VCsCl₆ (110) (space group F4̄3m, no. 216), 10.6 Å film; LDA; ionization energy: 7.1 eV
SnZrS₄ (space group C2/m, no. 12), two-dimensional structure, 1 layer; HSE06+D3(BJ); ionization energy: 7.3 eV
GaLa₂N₃ (001) (space group C2/c, no. 15), 5.9 Å film; HSE06; ionization energy: 4.3 eV
ZnBeSe₂ (010) (space group Pmc2₁, no. 26), 19.8 Å film; PBEsol; ionization energy: 5.6 eV
Zn₃BeS₂Se₂ (112̄0) (space group R3m, no. 160), 5.7 Å film; r²SCAN+D3(BJ)-ATM; ionization energy: 6.2 eV
MgBaS₂ (001) (space group Pnma, no. 62), 6.9 Å film; rev-vdW-DF2; ionization energy: 5.9 eV
BiCaKI₆ (112̄0) (space group P312, no. 149), 15.8 Å film; HSE12s; ionization energy: 6.9 eV
sodium hexachlorozirconate(IV) (space group R3̄, no. 148), two-dimensional structure, 1 layer; HSEsol; ionization energy: 9.2 eV
SnNaF₂Cl (001) (space group P2₁/m, no. 11), 7.7 Å film; LDA; ionization energy: 6.1 eV
Rb5Au3O2 (space group Pbam), (100) surface, 11.0 Å film; HSE06; ionization energy: 3.3 eV
TiMn2S6, neutral Mn vacancy in a sheet, 27-atom cell; r2SCAN; ionization energy: 5.9 eV
ordered GaAs₀.₈Sb₀.₂ (100) (space group I4̄, no. 82), 13.6 Å film; r²SCAN+D3(BJ)-ATM; ionization energy: 4.8 eV
Ag2AlBO4 (space group I-4), (100) surface, 9.6 Å film; r2SCAN; ionization energy: 5.5 eV
CuFrO₂ (100) (space group Cmcm, no. 63), 13.7 Å film; r2SCAN; ionization energy: 3.7 eV
titanium orthosilicate (100) (space group P4̄2₁m, no. 113), 4.4 Å film; r²SCAN+D3(BJ)-ATM; ionization energy: 8.4 eV
ordered Cd₀.₈Hg₀.₂S₀.₈Se₀.₂ (010) (space group Cm, no. 8), 4.2 Å film; SOGGA; ionization energy: 5.8 eV
AuO (space group I41/a), (110) surface, 9.6 Å film; HSE06; ionization energy: 6.7 eV
NiMgO₃ (100) (space group Pnma, no. 62), 5.1 Å film; AM05; ionization energy: 5.8 eV
Sn₂Mg₂Sr (100) (space group P4/nmm, no. 129), 7.1 Å film; HSE06; ionization energy: 3.2 eV
Pb₂MgS₂Se (112̄0) (space group P3m1, no. 156), 10.1 Å film; WC; ionization energy: 4.6 eV
KGaSe2 (space group C2/c), (001) surface, 21.4 Å film; r2SCAN; ionization energy: 5.6 eV
Zn₂CdS₂Te (112̄0) (space group P3m1, no. 156), 4.1 Å film; HSE06; ionization energy: 6.4 eV
Rb₂SiH₅F (100) (space group I4mm, no. 107), 11.4 Å film; HLE17; ionization energy: 6.0 eV
SnNaF₂Br (010) (space group P2₁/m, no. 11), 4.0 Å film; HSE12s; ionization energy: 6.6 eV